* orthorhombic TbSb2 [Cmce]: r2SCAN+rVV10 mean atoms-in-molecules (AIM) basin volume for Tb 18.4 Å3, mean atoms-in-molecules (AIM) basin volume for Sb 32.0 Å3
* monoclinic Na2PuSnTe4 [P2/m]: r2SCAN+rVV10 mean atoms-in-molecules (AIM) basin volume for Na 10.2 Å3, mean atoms-in-molecules (AIM) basin volume for Pu 23.0 Å3, mean atoms-in-molecules (AIM) basin volume for Sn 23.4 Å3, mean atoms-in-molecules (AIM) basin volume for Te 46.5 Å3
* triclinic C16H14N2O3 [P-1]: r2SCAN+rVV10 mean atoms-in-molecules (AIM) basin volume for C 9.7 Å3, mean atoms-in-molecules (AIM) basin volume for H 6.2 Å3, mean atoms-in-molecules (AIM) basin volume for O 15.8 Å3, mean atoms-in-molecules (AIM) basin volume for N 14.4 Å3
* Na2NbF6 [P42/mnm]: DFT-r2SCAN mean atoms-in-molecules (AIM) basin volume for Na 8.2 Å3, mean atoms-in-molecules (AIM) basin volume for Nb 10.5 Å3, mean atoms-in-molecules (AIM) basin volume for F 16.9 Å3
* orthorhombic Gd2Ni3Si5 [Ibam]: DFT-r2SCAN mean atoms-in-molecules (AIM) basin volume for Gd 16.0 Å3, mean atoms-in-molecules (AIM) basin volume for Ni 14.2 Å3, mean atoms-in-molecules (AIM) basin volume for Si 15.2 Å3
* orthorhombic C10H10BCl2F4Mo [Pmmn]: r2SCAN+rVV10 mean atoms-in-molecules (AIM) basin volume for Mo 12.3 Å3, mean atoms-in-molecules (AIM) basin volume for B 1.0 Å3, mean atoms-in-molecules (AIM) basin volume for C 9.9 Å3, mean atoms-in-molecules (AIM) basin volume for H 5.1 Å3, mean atoms-in-molecules (AIM) basin volume for Cl 30.6 Å3, mean atoms-in-molecules (AIM) basin volume for F 15.6 Å3
* rhombohedral Sc3Rh4Sb [R-3m]: DFT-r2SCAN mean atoms-in-molecules (AIM) basin volume for Sc 9.9 Å3, mean atoms-in-molecules (AIM) basin volume for Rh 20.7 Å3, mean atoms-in-molecules (AIM) basin volume for Sb 19.8 Å3
* monoclinic AgAuH2F8 [C2/m]: r2SCAN+rVV10 mean atoms-in-molecules (AIM) basin volume for Ag 19.1 Å3, mean atoms-in-molecules (AIM) basin volume for Au 11.6 Å3, mean atoms-in-molecules (AIM) basin volume for H 1.1 Å3, mean atoms-in-molecules (AIM) basin volume for F 14.1 Å3
* orthorhombic Fr3RuH7 [Fmm2]: DFT-r2SCAN mean atoms-in-molecules (AIM) basin volume for Fr 40.6 Å3, mean atoms-in-molecules (AIM) basin volume for Ru 17.5 Å3, mean atoms-in-molecules (AIM) basin volume for H 9.8 Å3
* rhombohedral PdPtBi6 [R-3]: r2SCAN+rVV10 mean atoms-in-molecules (AIM) basin volume for Pd 21.8 Å3, mean atoms-in-molecules (AIM) basin volume for Pt 24.2 Å3, mean atoms-in-molecules (AIM) basin volume for Bi 28.9 Å3
* tetragonal NiRh3Pt4 [I4/mmm]: DFT-r2SCAN mean atoms-in-molecules (AIM) basin volume for Ni 10.0 Å3, mean atoms-in-molecules (AIM) basin volume for Rh 13.6 Å3, mean atoms-in-molecules (AIM) basin volume for Pt 15.8 Å3
* monoclinic TlSnBr5 [C2/c]: r2SCAN+rVV10 mean atoms-in-molecules (AIM) basin volume for Tl 32.9 Å3, mean atoms-in-molecules (AIM) basin volume for Sn 14.9 Å3, mean atoms-in-molecules (AIM) basin volume for Br 36.7 Å3